DFT results

crystal	case	method	remark	C_Q (e²qQ/h) of ¹⁷O [MHz]	EFG asymmetry parameter η
amorphous InGaZnO4 (cooled at 3 K/ps)	O atom (bonded to 1 In, 1 Ga and 1 Zn; 3.65 Å from the defect) at an O vacancy (charge 0; the missing O was bonded to 1 In, 1 Ga and 1 Zn; nearest metals Ga at 1.5 Å, Zn at 1.8 Å, In at 1.8 Å, In at 3.4 Å and Zn at 3.4 Å)	r²SCAN	such values missed their lab check; a learned potential made the glass	3.33	0.69